{"formula": "tetragonal Y5PtAu4", "sg": "#123", "case": "(110) facet, slab thickness = 10.0 Å", "xc": "r2SCAN+SOC", "DOS near E_F (about ±0.2 eV) [states/eV per atom]": 0.746}
{"formula": "cubic YCu7O12", "sg": "#204", "case": "neutral oxygen self-interstitial, 40-atom host supercell", "xc": "PBEsol", "DOS near E_F (about ±0.4 eV) [states/eV per atom]": 0.406}
{"formula": "monoclinic Sn3Ge13", "sg": "#8", "xc": "revTPSS", "DOS near E_F (about ±0.4 eV) [states/eV per atom]": 0.125}
{"formula": "kyanite (Al2SiO5)", "case": "silver substitutional on aluminum (site 4 of 4), 1 in every 8 substituted", "xc": "PBEsol", "remark": "doubtful: the moment doesn't fit the electron count, so bands are partly filled on this k-mesh", "net magnetic moment of the simulation cell (spin only) [μB]": 1.5, "maximum local spin moment [μB]": 0.603}
{"formula": "tetragonal BaIr2As2", "sg": "#139", "case": "(100) facet, slab thickness = 8.1 Å", "xc": "HSEsol", "DOS near E_F (about ±0.2 eV) [states/eV per atom]": 0.193}
{"formula": "tetragonal Ti2Rh8Zn3InGa2", "sg": "#139", "xc": "r2SCAN", "mass per unit volume [g/cm³]": 10.12, "nearest-neighbor distance averaged over all atoms [angstrom]": 2.613, "a-axis length [angstrom]": 6.051, "unit cell dimension c [angstrom]": 12.28, "mean interatomic distance between zinc and its 8 nearest neighbouring atoms [angstrom]": 2.621, "mean interatomic distance between indium and its 8 nearest neighbouring atoms [angstrom]": 2.670}
{"formula": "orthorhombic Mg2BiPO6", "sg": "#63", "xc": "SOGGA11", "ΔE_f [eV atom⁻¹]": -1.99}
{"formula": "CuBiSF2", "sg": "Cmcm", "case": "(110) surface, 11.0 Å film", "xc": "r2SCAN", "VBM depth below vacuum [eV]": 5.59}
{"formula": "monoclinic Sc5TiAs6", "sg": "#12", "case": "(010) facet, slab thickness = 11.4 Å", "xc": "HSE06", "work function [eV]": 3.68}
{"formula": "triclinic La6Ge2AsTe3", "sg": "#2", "case": "neutral lanthanum monovacancy (next to 2 As, 1 Ge and 3 Te), 36-atom host supercell", "xc": "PBEsol", "remark": "doubtful: the average over energy may be far from the value at the Fermi level itself, and can even change the other way", "DOS near E_F (about ±0.4 eV) [states/eV per atom]": 0.394}
{"formula": "rhombohedral InGaAl2P4", "sg": "#160", "xc": "HSE06", "theoretical largest eigenvalue gap in the neighborhood of the Fermi level [eV]": 1.925, "theoretical energy gap between occupied and unoccupied states [eV]": 1.925}
{"formula": "orthorhombic Ba6Au3Sb2As", "sg": "#71", "xc": "PBEsol", "ΔE_f [eV atom⁻¹]": -0.94}
{"formula": "triclinic Zn4AsP7", "sg": "#1", "xc": "HSE06", "remark": "doubtful: it includes the strain energy of another functional's geometry", "ΔH_mix relative to ZnP2 (Pna21) and ZnAs2 (Pna21) [meV per atom]": 10.92}
{"formula": "cubic MgZrPdAg", "sg": "#216", "xc": "EAM (force field)", "mean atomic volume [Å3/atom]": 18.8}
{"formula": "ilmenite-type NiTiO3", "xc": "PBEsol", "maximum local spin moment [μB]": 1.486, "experiment": "ordered moment = 2.3 μB (for Ni, neutron diffraction)"}
{"formula": "KIrF6", "sg": "R-3m", "case": "(11-20) surface, 3.8 Å film", "xc": "PBEsol", "work function [eV]": 6.68}
{"formula": "monoclinic Tl3Sb2AsTe6", "sg": "#12", "xc": "PBEsol", "remark": "doubtful: it relaxed to a cell whose proportions differ from the given one's by over 8%", "Voigt–Reuss–Hill shear modulus [GPa]": 21.88, "modulus of elasticity (Hill average) [GPa]": 54.93, "largest normal-mode wavenumber at the simulation cell's Brillouin-zone center [1/cm]": 142.0, "ΔH_mix relative to TlAsTe2 (R-3m) and TlSbTe2 (R-3m) [meV per atom]": 4.275, "Voigt-Reuss-Hill Poisson ratio ν_VRH": 0.255, "polycrystalline longitudinal sound velocity [km/s]": 2.985}
{"formula": "orthorhombic TaSn2", "sg": "#70", "case": "(100) facet, slab thickness = 8.4 Å", "xc": "optPBE-vdW", "work function [eV]": 4.31}
{"formula": "Ti5InBi2", "sg": "I4/mcm", "xc": "HSE06", "theoretical band-gap energy [eV]": 0.00}
{"formula": "Ba2CdB2O6", "case": "slab cut parallel to the (100) plane, ~8 Å thick, outermost Ba replaced by Sr", "xc": "HSE12s", "VBM depth below vacuum [eV]": 5.98}
{"formula": "orthorhombic BaMgAg", "sg": "#69", "xc": "PBEsol", "theoretical band-gap energy [eV]": 0.00}
{"formula": "tetragonal Mg4AgCu", "sg": "#97", "xc": "EAM (force field)", "remark": "doubtful: it relaxed to a cell whose proportions differ from the given one's by over 8%", "mean atomic volume [Å3/atom]": 20.8}
{"formula": "tetragonal Nb4CrN5", "sg": "#87", "case": "(001) facet, slab thickness = 8.6 Å", "xc": "PBEsol+DMFT", "long-time d-shell moment in the paramagnet (maximum over sites) [μB]": 3.779, "max. instantaneous d moment [μB]": 3.907}
{"formula": "orthorhombic NaNiO2", "sg": "#59", "xc": "r2SCAN+rVV10", "DOS near E_F (about ±0.2 eV) [states/eV per atom]": 0.231}